Compound  Space group  System  Functional  Electron affinity (EA) [eV]
AuBa$_{2}$N(11$\bar{2}$0) slab  R3m, #160  4.0 Å thick  PBEsol  1.77